B₄O₇Pb [Pmn2₁] by N12 -> computed widest gap near the Fermi level 4.466 eV, computed gap between filled and empty levels 4.466 eV